First-principles data

r2SCAN-D4//ωB97X-D3(BJ) run on gas-phase dissociative electron attachment e⁻ + MoCp(CO)2(NO) → MoCp(CO)2⁻ + NO (remark: not checked against measurements) finished: thermochemical threshold at 0 K = 2.14 eV
optB88-vdW//rev-vdW-DF2 run on Co(CO)3(NO)(a) → Co(CO)2(NO)(a) + CO(a) on the cobalt (0001) surface (remark: this method puts whole depositions too far uphill; a ligand is bound by another atom than usual) finished: ΔrE for separately adsorbed species = -0.15 eV
rev-vdW-DF2 run on CH2NH* dissociation into CH2N* and H* on the Si-terminated C49-TiSi2(021) surface (a < c < b) finished: stretched N-H bond length in the TS geometry (bond breaking) = 1.35 Å, absolute value of the transition-state imaginary frequency, frozen slab = 1266 cm⁻¹, total net Bader charge of the adsorbed species in the TS geometry = -1.43 e, zero-point energy correction to the forward activation energy = -0.18 eV
r2SCAN+rVV10 run on V atom occupying the molybdenum site next to adsorbed atomic hydrogen in a single 2H-MoSe2 layer in vacuum (remark: the same atoms are lower as another defect; not checked against measurements) finished: formation energy when neutral (from bcc V, H2 gas and bcc Mo) = 0.66 eV
r2SCAN run on A15 Zr3Au (Pm-3n) finished: a = 5.509 Å [lab value: a = 5.482 Å (A15)]
r2SCAN ΔSCF run on non-crystalline In–Ga–Zn oxide with [In]:[Ga]:[Zn] = 1:3:6, O atom (neighbours Zn at 1.97 Å (which has 4 O), Zn at 2.00 Å (4 O), In at 2.03 Å (5 O); 2.81 Å from the defect) at an O vacancy (charge 0; the missing O was bonded to 1 In, 2 Ga and 1 Zn; nearest metals Ga at 1.6 Å, Ga at 1.7 Å, Zn at 1.8 Å, In at 2.8 Å and Ga at 3.2 Å) (remark: not checked against measurements; a learned potential made the glass) finished: O 1s chemical shift in binding energy, referenced to the average of all O sites in the defect-free film = -0.69 eV
rev-vdW-DF2//r2SCAN+rVV10 run on amorphous WO3 slab with a surface OH density of 4.1 per nm², modeling the native oxide on tungsten, reaction O-H* + HfCp2Me2 → O-Hf(C5H5)Me2* + CpH (HfCp2Me2 = bis(cyclopentadienyl)dimethylhafnium), 1.46 nm² supercell (remark: not checked against measurements; one patch of a glass that a learned potential made) finished: reaction energy to the fully separated products, referenced to the separated reactants = -0.65 eV
optB88-vdW//rev-vdW-DF2 run on cyclic fragment cyclo[C(CH2CH3)(SiI3)CHCHCHCH] on Ni-terminated δ-Ni2Si(100), indexed with b < a < c (remark: the same calculation in rev-vdW-DF2 missed its lab check on binding energies) finished: Gibbs free energy change on adsorption (harmonic) at 200 °C and 10 Pa = -0.45 eV, Gibbs free energy change on adsorption (harmonic) at 300 °C and 10 Pa = -0.11 eV, Gibbs free energy change on adsorption (harmonic) at 400 °C and 10 Pa = 0.21 eV
r2SCAN run on layered hexagonal GaN doped with 16.7 cat% Gd, held flat, in-plane cell vectors of the wurtzite phase's (0001) plane scaled by +1% biaxial strain, one special quasi-random Ga40Gd8N48 cell (remark: not checked against measurements) finished: energy difference from the wurtzite film, E − E_film(wurtzite) = 412.7 meV per formula unit
DD-PBE0 run on an interstitial O2 molecule in amorphous InGaZnO4 of low density (5.24 g/cm³), at a site beside a void where it rests at charge 0 as a triplet O2 molecule, with O bonded to no metal, and O bonded to Zn at 2.40 Å, Fermi level at the conduction band minimum, against O2 gas (remark: a learned potential made the glass; not checked against measurements, and a related check on crystals missed; without dispersion; one site in one model) finished: formation energy of the defect in the 0 charge state = 0.19 eV, formation energy of the defect in the -1 charge state = -0.90 eV, formation energy of the defect in the -2 charge state = -1.55 eV
harmonic transition-state theory on optB88-vdW//rev-vdW-DF2 run on surface reaction PF3* → PF2* + F* on the Si-terminated MnP-type RhSi(011) surface (axes b < a < c) (remark: the same calculation in rev-vdW-DF2 missed its lab check on barriers) finished: lg(k_fwd/s⁻¹) at 200 °C = 7.3, lg(k_fwd/s⁻¹) at 300 °C = 8.1, lg(k_fwd/s⁻¹) at 400 °C = 8.8, 300 °C reverse rate constant per site at unit coverages, log10(k/s⁻¹) = 0.4, log10 of the reactive sticking probability at 300 °C = 0.0
r2SCAN run on non-crystalline In–Ga–Zn oxide with [In]:[Ga]:[Zn] = 1:3:2, H atom (neighbours Ga at 1.55 Å (which has 3 O); nearest O at 2.58 and 2.84 Å) at an O vacancy holding one H (charge 0; as H on metal; the missing O was bonded to 3 Ga; nearest metals Ga at 1.7 Å, Ga at 2.0 Å, Ga at 2.1 Å, Ga at 3.4 Å and Ga at 3.6 Å) (remark: a learned potential made the glass; this form is never the stable one in HSE06) finished: s-projected atomic spin population (PAW sphere) = 0.017 electrons
HSE06 on r2SCAN geometries run on non-crystalline In–Ga–Zn oxide with [In]:[Ga]:[Zn] = 4:2:3, O atom (bonded to 1 Ga and 2 Zn; 2.92 Å from the defect) at interstitial H (charge -1; as a hydroxyl; nearest metals Zn at 2.5 Å, Zn at 2.5 Å, In at 2.6 Å, In at 2.9 Å and In at 3.0 Å) (remark: such values missed their lab check; a learned potential made the glass; it may ionize in a larger cell; metals trap two of the electrons, and in HSE06 such forms are almost never as stable as charge +1) finished: electric quadrupole coupling constant C_Q of the O-17 nucleus = 4.81 MHz
HISS run on wurtzite ZnO (P63mc), vacancy of O next to interstitial H, net spin 0 μB at charge +3 and 1 μB at charge +2, in a metastable form at charge +3 (remark: one charge is never the lowest (negative U); the pair isn't bound at some charges; this method missed its lab check) finished: (+3/+2) CTL above the VBM = 1.89 eV, (+3/+2) CTL below the CBM = 1.57 eV
scalar-relativistic r2SCAN run on isolated neutral Zn–Ga diatomic system, lowest of the calculated electronic states finished: E(HOMO) at a distance of 2 Å = -4.01 eV, E(HOMO) at a distance of 2.2 Å = -3.81 eV, E(HOMO) at a distance of 2.4 Å = -3.64 eV
r2SCAN+rVV10 run on mono-H-terminated Si(100)-(2×1) (one H bonded to each dimer atom), etch step (*Si)2(*SiH)GeF + HF(g) + H2O(g) → (*Si)(*SiH)GeF2 + *SiH + H2O(g) (HF breaking the Ge-Si back bond, with H2O as the proton's relay; Ge in place of the reacting Si atom), 1.18 nm² surface cell finished: ω_imag at the TS, lower bound on its absolute value = 868 cm⁻¹